compound; system; theory; remark; result
Si(100)-(2×1), with one Cl on each dimer atom; "surface Si atom (bonded to 4 Si, and to Ru of the adsorbate; 4.2 Å below the adsorbate-free surface's top heavy atom) beside reacted RuO4 (split into Ru (on Si) and 4 × O (on Si)), coverage 0.85 per nm²"; r2SCAN ΔSCF on r2SCAN+rVV10 geometries; "its lab check passed, but had no case like this; other products may be lower"; "Si 2p3/2 core-electron binding energy (CEBE) from the adsorbate-free substrate's vacuum level on a scale anchored to one measured line 104.87 eV; ΔBE(Si 2p3/2) vs. the substrate peak -0.05 eV; initial-state component of the Si 2p3/2 binding energy shift with respect to the substrate line -0.09 eV; Si 2p3/2 XPS shift due to final-state effects, measured from the substrate's own peak 0.04 eV"
surface reaction Ir(cyclo[CCHCHCHCH])(cod)(ads) → Ir(cod)(ads) + cyclo[CCHCHCHCH](ads) on Ir(211); cod: 1,5-cyclooctadiene; r2SCAN+rVV10//rev-vdW-DF2; "the same calculation in rev-vdW-DF2 missed its lab check; no saddle, and the path may rise further"; peak energy of the proposed reaction pathway with respect to the adsorbed reactant 0.48 eV
isolated neutral Br–Ir atom pair; lowest electronic state found, relative to the separate atoms; scalar-relativistic ωB97M-V; "not checked against measurements; lacks spin-orbit coupling, which matters here"; "interaction energy at a separation of 1.1 Å 134.5 eV; interaction energy at a separation of 1.2 Å 83.42 eV; interaction energy at a separation of 1.3 Å 51.49 eV; interaction energy at a separation of 1.4 Å 31.23 eV; interaction energy at a separation of 1.5 Å 18.25 eV; interaction energy at a separation of 1.6 Å 9.934 eV"
fluorinated MgO(111), with 13.1 bridging F per nm²; "surface Mg atom (bonded to 3 F and 3 O; 1.0 Å below the surface's top heavy atom; one of 12 alike)"; r2SCAN+rVV10; -; "d(Mg–F) 1.96 Å; d(Mg–O) 2.10 Å"